DFT results

r2SCAN run on YRh₅Sn₂ [Immm, no. 71] finished: mean atoms-in-molecules (AIM) charge on Y = 1.74 e, mean atoms-in-molecules (AIM) charge on Rh = -0.62 e, mean atoms-in-molecules (AIM) charge on Sn = 0.68 e
r2SCAN run on Co₇Ni₂ [P3̄1m, no. 162] finished: mean atoms-in-molecules (AIM) charge on Co = 0.04 e, mean atoms-in-molecules (AIM) charge on Ni = -0.15 e
r2SCAN run on BaSrP₂O₇ [Pnma, no. 62] finished: mean atoms-in-molecules (AIM) charge on Ba = 1.70 e, mean atoms-in-molecules (AIM) charge on Sr = 1.70 e, mean atoms-in-molecules (AIM) charge on P = 3.86 e, mean atoms-in-molecules (AIM) charge on O = -1.59 e
r2SCAN run on MgPdPt₆ [P4/mmm, no. 123] finished: mean atoms-in-molecules (AIM) charge on Mg = 1.66 e, mean atoms-in-molecules (AIM) charge on Pd = 0.18 e, mean atoms-in-molecules (AIM) charge on Pt = -0.31 e